Computed values

compound	symmetry	method	density of states within about 0.4 eV of the Fermi level [states/eV per atom]	spin polarisation near the Fermi level [%]	largest spin moment on one atom [μB]
VMo3Se7Te	P3m1	optB88-vdW	0.194	-24.74	0.930